Simulation summary

| Crystal | Space group | Theory | Remark | HfTaV₄–HfNbV₄ mixing energy (R3̄m endmembers as reference) [meV atom⁻¹] |
|---|---|---|---|---|
| Hf₂TaNbV₈ | R3m, rhombohedral | r²SCAN | doubtful: it includes the strain energy of another functional's geometry | 0.544 |